Simulation summary

intermetallic La$_2$Cu$_3$Ga$_5$ in P$\bar{4}$m2 was studied in DFT (r2SCAN), where its Ga 4s orbital occupancy per atom equals 1.1, its gallium 4s band centre (filled states only, Fermi level at zero) equals -6.66 eV, its Ga 4p orbital occupancy per atom equals 2.3 and its gallium 4p band centre (filled states only, Fermi level at zero) equals -2.79 eV. Within r2SCAN+rVV10, radium europium silver sulfide (RaEuAgS$_3$) in C2/m is found to have an Ag 4d orbital occupancy per atom of 9.8, a silver 4d band centre (filled states only, Fermi level at zero) of -3.39 eV, a Eu 5d orbital occupancy per atom of 1.7, a Eu 4f orbital occupancy per atom of 6.5, a europium 4f band centre (filled states only, Fermi level at zero) of -0.70 eV and a S 3p orbital occupancy per atom of 4.9. Within DFT (r2SCAN), LaCo4Ga8 in I4/mmm is found to have a Ga 4s orbital occupancy per atom of 1.0, a gallium 4s band centre (filled states only, Fermi level at zero) of -6.98 eV, a Ga 4p orbital occupancy per atom of 2.2 and a gallium 4p band centre (filled states only, Fermi level at zero) of -4.25 eV. bismuth copper oxide (Bi$_3$CuO$_6$) in P2$_1$ was studied in r2SCAN+U, where its Bi 6s orbital occupancy per atom equals 1.7, its DOS-weighted average of E − E$_{VBM}$ over occupied Bi 6s states equals -8.86 eV, its Bi 6p orbital occupancy per atom equals 1.3, its DOS-weighted average of E − E$_{VBM}$ over occupied Bi 6p states equals -4.36 eV, its Cu 3d orbital occupancy per atom equals 9.3 and its DOS-weighted average of E − E$_{VBM}$ over occupied Cu 3d states equals -4.21 eV. Sc3Ni2Si3 in Cmcm was studied in DFT (r2SCAN), where its Sc 3d orbital occupancy per atom equals 1.9, its scandium 3d band centre (filled states only, Fermi level at zero) equals -2.24 eV, its Ni 3d orbital occupancy per atom equals 8.9, its nickel 3d band centre (filled states only, Fermi level at zero) equals -2.42 eV, its Si 3p orbital occupancy per atom equals 3.3 and its silicon 3p band centre (filled states only, Fermi level at zero) equals -3.25 eV. intermetallic Ba$_2$CuGa in R3m was studied in r2SCAN+rVV10, where its Ba 5p orbital occupancy per atom equals 6.0, its barium 5p band centre (filled states only, Fermi level at zero) equals -14.19 eV, its Cu 3d orbital occupancy per atom equals 9.8, its copper 3d band centre (filled states only, Fermi level at zero) equals -3.01 eV, its Ga 4s orbital occupancy per atom equals 1.6 and its gallium 4s band centre (filled states only, Fermi level at zero) equals -5.91 eV. LiH$_2$SeI in Pmma was studied in r2SCAN+rVV10, where its H 1s orbital occupancy per atom equals 0.7, its DOS-weighted average of E − E$_{VBM}$ over occupied H 1s states equals -4.85 eV, its Se 4p orbital occupancy per atom equals 4.4, its I 5p orbital occupancy per atom equals 5.6 and its DOS-weighted average of E − E$_{VBM}$ over occupied I 5p states equals -1.00 eV. intermetallic Sc$_3$CoRu$_2$Ga$_3$ in P$\bar{6}$2m was studied in DFT (r2SCAN), where its Ga 4s orbital occupancy per atom equals 1.2, its gallium 4s band centre (filled states only, Fermi level at zero) equals -6.64 eV, its Ga 4p orbital occupancy per atom equals 2.3 and its gallium 4p band centre (filled states only, Fermi level at zero) equals -2.89 eV. Rb4Nb2Si8O23 in P-1 was studied in DFT (r2SCAN), where its O 2p orbital occupancy per atom equals 5.1 and its DOS-weighted average of E − E$_{VBM}$ over occupied O 2p states equals -2.59 eV. Within DFT (r2SCAN), intermetallic Sc$_2$Zn$_{17}$ in R$\bar{3}$m is found to have a Sc 3d orbital occupancy per atom of 2.4, a scandium 3d band centre (filled states only, Fermi level at zero) of -1.59 eV, a Zn 3d orbital occupancy per atom of 10 and a zinc 3d band centre (filled states only, Fermi level at zero) of -7.88 eV. Within r2SCAN+rVV10, Cs$_4$K$_2$SbAs in P$\bar{6}$m2 is found to have a Cs 5p orbital occupancy per atom of 6.0, a DOS-weighted average of E − E$_{VBM}$ over occupied Cs 5p states of -9.89 eV, a K 3p orbital occupancy per atom of 6.0, a DOS-weighted average of E − E$_{VBM}$ over occupied K 3p states of -14.94 eV, a Sb 5s orbital occupancy per atom of 1.8 and a DOS-weighted average of E − E$_{VBM}$ over occupied Sb 5s states of -7.24 eV. Within DFT (r2SCAN), potassium lead rhodium oxide (K$_2$PbRh$_2$O$_6$) in C2/m is found to have a Rh 4d orbital occupancy per atom of 7.3, a DOS-weighted average of E − E$_{VBM}$ over occupied Rh 4d states of -2.14 eV, an O 2p orbital occupancy per atom of 4.9 and a DOS-weighted average of E − E$_{VBM}$ over occupied O 2p states of -3.65 eV. Within DFT (r2SCAN), intermetallic Ba$_3$In$_6$Sn$_5$ in Pmmn is found to have a Sn 5s orbital occupancy per atom of 1.5, a tin 5s band centre (filled states only, Fermi level at zero) of -7.31 eV, a Sn 5p orbital occupancy per atom of 2.9 and a tin 5p band centre (filled states only, Fermi level at zero) of -2.75 eV. C$_{14}$H$_{22}$Cd$_2$N$_6$O$_{12}$ in P$\bar{1}$ was studied in r2SCAN+rVV10, where its N 2p orbital occupancy per atom equals 2.9, its DOS-weighted average of E − E$_{VBM}$ over occupied N 2p states equals -5.50 eV, its H 1s orbital occupancy per atom equals 0.6 and its DOS-weighted average of E − E$_{VBM}$ over occupied H 1s states equals -5.61 eV. Within DFT (r2SCAN), intermetallic ZrTi$_6$Sn$_6$ in P6/mmm is found to have a Sn 5p orbital occupancy per atom of 2.9 and a tin 5p band centre (filled states only, Fermi level at zero) of -2.66 eV. calcium yttrium silver selenide (CaYAgSe$_3$) in P2$_1$/m was studied in r2SCAN+rVV10, where its Ag 4d orbital occupancy per atom equals 9.8, its DOS-weighted average of E − E$_{VBM}$ over occupied Ag 4d states equals -4.22 eV, its Y 4d orbital occupancy per atom equals 1.9, its Se 4p orbital occupancy per atom equals 4.9 and its DOS-weighted average of E − E$_{VBM}$ over occupied Se 4p states equals -2.49 eV. InSeS in P21/c was studied in r2SCAN+rVV10, where its In 5s orbital occupancy per atom equals 1.0, its DOS-weighted average of E − E$_{VBM}$ over occupied In 5s states equals -5.99 eV, its In 5p orbital occupancy per atom equals 1.6, its Se 4p orbital occupancy per atom equals 4.2, its DOS-weighted average of E − E$_{VBM}$ over occupied Se 4p states equals -2.78 eV and its S 3p orbital occupancy per atom equals 4.7. C13H12Cl2N4OPb in P-1 was studied in r2SCAN+rVV10, where its Cl 3p orbital occupancy per atom equals 5.6 and its DOS-weighted average of E − E$_{VBM}$ over occupied Cl 3p states equals -1.50 eV. intermetallic VNiRhGa in I$\bar{4}$m2 was studied in DFT (r2SCAN), where its Ga 4s orbital occupancy per atom equals 1.2, its gallium 4s band centre (filled states only, Fermi level at zero) equals -7.88 eV, its Ga 4p orbital occupancy per atom equals 2.6 and its gallium 4p band centre (filled states only, Fermi level at zero) equals -4.02 eV. Within DFT (r2SCAN), CsNi(CN)2Cl in I4/mmm is found to have a Cs 5p orbital occupancy per atom of 6.0, a DOS-weighted average of E − E$_{VBM}$ over occupied Cs 5p states of -7.53 eV, a Ni 3d orbital occupancy per atom of 8.4, a DOS-weighted average of E − E$_{VBM}$ over occupied Ni 3d states of -2.05 eV, a C 2p orbital occupancy per atom of 2.5 and a DOS-weighted average of E − E$_{VBM}$ over occupied C 2p states of -4.57 eV. scandium cobalt silicide (Sc$_2$Co$_{12}$Si$_7$) in P$\bar{6}$ was studied in DFT (r2SCAN), where its Sc 3d orbital occupancy per atom equals 1.9, its scandium 3d band centre (filled states only, Fermi level at zero) equals -2.47 eV, its Co 3d orbital occupancy per atom equals 8.0, its cobalt 3d band centre (filled states only, Fermi level at zero) equals -2.07 eV, its Si 3p orbital occupancy per atom equals 3.1 and its silicon 3p band centre (filled states only, Fermi level at zero) equals -4.14 eV. Within DFT (r2SCAN), calcium nickel silicide (CaNi$_4$Si$_4$) in I4/m is found to have a Ni 3d orbital occupancy per atom of 9.0, a nickel 3d band centre (filled states only, Fermi level at zero) of -2.84 eV, a Si 3p orbital occupancy per atom of 3.1 and a silicon 3p band centre (filled states only, Fermi level at zero) of -4.82 eV. Within DFT (r2SCAN), intermetallic LiPrPtSn in F$\bar{4}$3m is found to have a Pr 5d orbital occupancy per atom of 2.6, a DOS-weighted average of E − E$_{VBM}$ over occupied Pr 5d states of -2.17 eV, a Pt 5d orbital occupancy per atom of 9.0, a DOS-weighted average of E − E$_{VBM}$ over occupied Pt 5d states of -3.04 eV, a Sn 5s orbital occupancy per atom of 1.4 and a DOS-weighted average of E − E$_{VBM}$ over occupied Sn 5s states of -7.50 eV. Within DFT (r2SCAN), CuAu4Zn4 in I4/mmm is found to have a Cu 3d orbital occupancy per atom of 9.8, a copper 3d band centre (filled states only, Fermi level at zero) of -3.06 eV, an Au 5d orbital occupancy per atom of 9.8, a gold 5d band centre (filled states only, Fermi level at zero) of -5.04 eV, a Zn 3d orbital occupancy per atom of 10 and a zinc 3d band centre (filled states only, Fermi level at zero) of -7.90 eV.